the gas-phase dissociation ScH(NMe2)2⁻ → Sc(NMe2)2⁻ + H was studied in ωB97M-V//ωB97X-D3(BJ) (remark: not checked against measurements), where its 0 K dissociation energy equals 2.88 eV.
Within ωB97M-V//ωB97X-D3(BJ), the gas-phase dissociation PdCl2(tmeda)⁺ → PdCl2 + tmeda⁺ (tmeda: tetramethylethylenediamine) (remark: not checked against measurements) is found to have a 0 K dissociation energy of 2.22 eV.
Within ωB97M-V//ωB97X-D3(BJ), the gas-phase dissociation ScH(OiPr)2⁻ → Sc(OiPr)2 + H⁻ (remark: not checked against measurements) is found to have a 0 K dissociation energy of 2.71 eV.
the gas-phase dissociation La(OEt)3⁺ → La(OEt)2⁺ + OEt was studied in ωB97M-V//ωB97X-D3(BJ) (remark: not checked against measurements; a structure keeps a stray imaginary mode), where its 0 K dissociation energy equals 1.23 eV.
the gas-phase dissociation MoCl(NCMe)2⁻ → Mo(NCMe)2 + Cl⁻ (NCMe: acetonitrile) was studied in ωB97M-V//ωB97X-D3(BJ) (remark: not checked against measurements; the ion may have a lower form), where its 0 K dissociation energy equals 2.47 eV.
Within ωB97M-V//ωB97X-D3(BJ), the gas-phase dissociation Co(CO)2(NO)(NCMe)⁻ (in loosely held pieces) → Co(CO)2(NCMe)⁻ + NO (NCMe: acetonitrile) (remark: not checked against measurements; the double hybrid and the other functionals disagree; the ion may have a lower form; spin-contaminated) is found to have a 0 K dissociation energy of 1.26 eV.
the gas-phase dissociation Cu(nacnac)(N2)⁺ → Cu(N2)⁺ + nacnac (nacnac: N,N'-dimethyl-2,4-pentanediiminato) was studied in ωB97M-V//ωB97X-D3(BJ) (remark: not checked against measurements), where its 0 K dissociation energy equals 4.18 eV.
the gas-phase dissociation Sc(NEtMe)2(OH)⁺ (rearranged) → Sc(NEtMe)(OH) + NEtMe⁺ (rearranged) was studied in ωB97M-V//ωB97X-D3(BJ) (remark: not checked against measurements), where its 0 K dissociation energy equals 2.08 eV.
the gas-phase dissociation BMe3(thf)⁺ → BMe3 + THF⁺ (thf: tetrahydrofuran) was studied in ωB97M-V//ωB97X-D3(BJ) (remark: not checked against measurements), where its 0 K dissociation energy equals 1.56 eV.
the gas-phase dissociation PH2(hmds)⁺ → PH2 + hmds⁺ (rearranged) (hmds: bis(trimethylsilyl)amido) was studied in ωB97M-V//ωB97X-D3(BJ) (remark: not checked against measurements), where its 0 K dissociation energy equals 1.46 eV.
the gas-phase dissociation TaF4(NiPr2)⁻ → TaF3(NiPr2) + F⁻ was studied in ωB97M-V//ωB97X-D3(BJ) (remark: not checked against measurements), where its 0 K dissociation energy equals 3.48 eV.
the gas-phase dissociation LaCl3(PMe3)⁺ → LaCl3⁺ + PMe3 was studied in ωB97M-V//ωB97X-D3(BJ) (remark: not checked against measurements), where its 0 K dissociation energy equals 3.10 eV.